MACE-MPA-0 (machine-learned potential) run on NbW4Mo in No. 12, uniaxially strained by +3% along [010] finished: wavenumber of the lowest-lying optical phonon at the Brillouin zone centre (negative if imaginary) = 143.1 cm⁻¹
PBEsol run on Y2Co4AlGa3 in No. 38 finished: wavenumber of the lowest-lying optical phonon at the Brillouin zone centre (negative if imaginary) = 70.48 cm⁻¹
PBEsol run on VW3CN3 in No. 156 finished: wavenumber of the lowest-lying optical phonon at the Brillouin zone centre (negative if imaginary) = 92.70 cm⁻¹, ρ_ph(300 K) in the ab plane = 39.75 μΩ-cm, phonon resistivity ρ_ph parallel to c at room temperature = 34.31 μΩ-cm, EPC constant λ = 0.938, electron mean free path at room temperature = 3.298 nm
PBEsol run on CsCl-type ruthenium monoaluminide, ε_biax = -1.5% in the (110) plane finished: wavenumber of the lowest-lying optical phonon at the Brillouin zone centre (negative if imaginary) = 316.0 cm⁻¹